Calculated properties

r²SCAN+U predicts that MgNi$_{4}$O$_{5}$ (P6$_{3}$/mmc) has a magnetic moment per atom of 0.00 Bohr magnetons per atom.
r²SCAN predicts that Cu$_{6}$La$_{2}$O$_{24}$TaTi$_{7}$ (R$\bar{3}$) has a mass per unit volume of 6.14 g/cm3, an energy above the convex hull of competing phases of 51 meV/atom, a cohesive energy of the solid of 6.16 eV atom⁻¹ and a total DOS at the Fermi energy of 0.35 per eV per atom.
r²SCAN predicts that CoPZr (P$\bar{6}$2m) has a magnetic moment per atom of 0.00 Bohr magnetons per atom.
GGA-PBEsol predicts that lanthanum dysprosium oxide (Pnma) has a heat of formation of -3.53 eV atom⁻¹.
r²SCANh gives BaCd$_{26}$S$_{27}$ (Fm$\bar{3}$m) a mass per unit volume of 5.86 g/cm3 and an energy above the convex hull of competing phases of 99 meV/atom.
r²SCAN predicts that BrC$_{2}$SSc$_{4}$ (P$\bar{6}$m2) has an average volume per atom of 16.2 Å3/atom.
the study of doping limits (r²SCAN+rVV10, against HSE06's band edges) predicts that AlGaMgTe$_{4}$ (I$\bar{4}$) has an E$_{pin}$(p-type) − E$_{VBM}$ of 0.74 eV, an E$_{C}$ − E$_{F}$ at the n-type doping limit of 0.67 eV and a doping limit (lesser of n-type and p-type) of 0.67 eV.
r²SCAN+rVV10 predicts that Dy2CF2 (P-3m1) has an incompressibility of 136 GPa.
DD-r²SCANH predicts that CoAlO3 (R3c) has a DD-r²SCANH direct–fundamental gap difference E$_{g}$,dir − E$_{g}$ of 0.00 eV.
r²SCAN+rVV10 predicts that BInS$_{3}$ (R$\bar{3}$) has a calculated bandgap energy of 0.19 eV.
r²SCAN predicts that AcFe$_{9}$Si$_{4}$ (P6$_{3}$/mmc) (remark: the magnetic order is undecided) has a maximum local moment m$_{max}$ of 2.73 μB, a μ_0M_s of 1.17 T, a spin polarization ratio at the Fermi energy (absolute value) of 37 % and an energy change from FM to the most stable non-FM ordering of 2 meV per magnetic atom.
r²SCAN predicts that Na3MnCr3S8 (R-3m) has a mass per unit volume of 3.17 g/cm3, an energy above the convex hull of competing phases of -5 meV/atom and a cohesive energy of the solid of 3.88 eV atom⁻¹.